DFT results

TPSS predicts that scandium niobate (Pnc2) has an average electron effective mass of 2.45 m₀. DFT (LDA) predicts that FeCoB2 (Imm2) has a DOS near EF (about ±0.2 eV) of 0.504 states/eV per atom and an average band velocity magnitude at EF of 2.654 10⁵ m/s. PET-OMat-S (machine-learned potential) predicts that ordered PbS0.2Se0.6Te0.2 (I4mm) (-2.25% uniaxial strain along [001], other dimensions held) (remark: without LO-TO splitting) has a highest phonon wavenumber at q = 0 (without LO–TO splitting) of 190 1/cm. SevenNet-l3i5 (machine-learned potential) gives NbMo2SiC4 (P3m1) (remark: doubtful: it relaxed to a cell whose proportions differ from the given one's by over 8%) an arithmetic mean of the Voigt and Reuss shear moduli of 45.91 GPa, an E_Hill of 129.6 GPa, an elastic stiffness c11 of 343.4 GPa, an elastic stiffness c12 of 303.4 GPa, an elastic stiffness c13 of 130.8 GPa and an elastic stiffness c33 of 384.5 GPa. PET-OMat-S (machine-learned potential) predicts that NiAs-type aluminum arsenide (+2% uniaxial strain along [0001], other dimensions held) has a min. optical phonon freq. at Γ (imag. as negative) of 133.5 1/cm. PBEsol+SOC predicts that Nb5Cr (P4/mmm) has a DOS near EF (about ±0.2 eV) of 1.333 states/eV per atom. SevenNet-0 (machine-learned potential) predicts that LuSc3N4 (P-6m2) has an arithmetic mean of the Voigt and Reuss shear moduli of 67.82 GPa, an E_Hill of 178.1 GPa, an elastic stiffness c11 of 217.8 GPa, an elastic stiffness c12 of 151.1 GPa, an elastic stiffness c13 of 88.35 GPa and an elastic stiffness c33 of 343.3 GPa. DFT-HSE06 gives ScBr2I (C2/m) a calculated lowest direct bandgap of 0.634 eV. DFT-PBEsol gives In2Au2Sn (P-3m1) a B0 of 70 GPa. DFT-HSE06 predicts that ordered Si0.5Ge0.5 (I2_12_12_1) has a calculated lowest direct bandgap of 1.253 eV. revTPSS predicts that BaPdH6 (R-3m) has a ΔHf of -0.21 eV atom⁻¹. DFT-PBEsol predicts that FrRuCl4F2 (P-1) (remark: not the ground state) has a net magnetization of 0.38 Bohr magnetons per atom.